At the r2SCAN+rVV10 level, Ba8Au2O (C2/m) shows a volume magnetization μ0M of 0.043 T and a spin polarization at the Fermi level of -13 %.
According to r2SCAN+rVV10, AuAsSe4 (P-1) has a nearest-neighbour As–Se distance of 2.33 Å and a nearest-neighbour Au–Se distance of 2.48 Å.